{"formula": "BiSbO4 (bismuth antimonate)", "sg": "Cmmm", "case": "lattice fixed to that of BiVO4", "xc": "r²SCAN", "average electron effective mass [m_0]": 0.58}
{"formula": "ZrTiBa2O6", "sg": "P4/mmm", "xc": "r²SCAN", "average electron effective mass [m_0]": 0.67}
{"formula": "Al4As3Sb", "sg": "Cm", "case": "ε_biax = +1.5% in the (010) plane", "xc": "GGA-PBEsol", "remark": "doubtful", "average electron effective mass [m_0]": 0.10}
{"formula": "TiGe3O8", "sg": "Immm", "case": "lattice fixed to that of TiSi3O8", "xc": "LDA", "average electron effective mass [m_0]": 1.26}
{"formula": "SrMn2O4", "sg": "C2/c", "case": "+1% uniaxial strain along [100]", "xc": "GGA-PBE", "remark": "doubtful", "average electron effective mass [m_0]": 1.38}
{"formula": "HfZn2SiO6", "sg": "R3", "case": "4 GPa", "xc": "GLLB-SC", "average electron effective mass [m_0]": 0.41}
{"formula": "InP (indium(III) phosphide)", "sg": "R-3m", "case": "12 GPa", "xc": "PBEsol+D3", "remark": "doubtful: the gap is so narrow that the bands may be inverted", "average electron effective mass [m_0]": 0.21, "measured": "InP (F-43m) at ambient pressure: electron mass = 0.077 m_e (conductivity)"}
{"formula": "Al2Ga2P3As", "sg": "Pm", "case": "+3.6% biaxial (100) strain at constant perpendicular cell length", "xc": "PBE+D3(BJ)", "average electron effective mass [m_0]": 0.10}
{"formula": "Zn5STe4", "sg": "R3m", "xc": "GGA-PBEsol", "average electron effective mass [m_0]": 0.11}
{"formula": "Al3Sc4N7", "sg": "Immm", "case": "ε_biax = +2.4% in the (001) plane", "xc": "GGA-PBEsol", "average electron effective mass [m_0]": 0.41}
{"formula": "gamma-Si3N4", "sg": "Fd-3m", "xc": "GLLB-SC", "average electron effective mass [m_0]": 0.41, "measured": "Si3N4 (amorphous): electron mass = 0.5 m_e (film, approximate value)"}
{"formula": "In2GaAlS5O", "sg": "Cm", "xc": "optB88-vdW", "average electron effective mass [m_0]": 0.17}
{"formula": "W4STe7", "sg": "Pm", "xc": "rVV10", "average electron effective mass [m_0]": 0.49}
{"formula": "GaInCu2O4", "sg": "P2/m", "case": "ε_[100] = -2%, uniaxial", "xc": "revPBE+D3(BJ)", "remark": "doubtful: the gap is so narrow that the bands may be inverted", "average electron effective mass [m_0]": 0.46}
{"formula": "LaYAl2O6", "sg": "R32", "xc": "GGA-PBEsol", "average electron effective mass [m_0]": 1.25}
{"formula": "ZnCdMg2O4", "sg": "Pm", "case": "under +2.25% shear between [001] and [010]", "xc": "AM05", "average electron effective mass [m_0]": 0.22}